Formula  Case  Method  d(C–I) at the transition state for the bond being cleaved [Å]  Absolute value of the transition-state imaginary frequency, frozen slab [1/cm]  net adsorbate charge at the transition state from Bader analysis [e]  ZPE correction to the forward barrier [eV]
the reaction CH3CH2I* → C2H5* + I* on Rh(111) precovered with 6.0 Cl per nm²  1.01 nm² cell  rev-vdW-DF2  2.64  155  0.36  -0.06